Simulation summary

Task: estimate the LAK on r²SCAN geometries result for an O atom (bonded to 1 Ga and 2 Zn; 3.21 Å from the defect) at an O vacancy holding two H (charge +2; as one H on metal and a hydroxyl; the missing O was bonded to 1 In, 1 Ga and 1 Zn; nearest metals Ga at 1.8 Å, In at 2.4 Å, Zn at 2.5 Å, Zn at 3.0 Å and Ga at 3.6 Å) in non-crystalline InGaZnO4 (remark: such values missed their lab check; a learned potential made the glass).
Answer: ¹⁷O quadrupolar coupling constant C_Q 3.96 MHz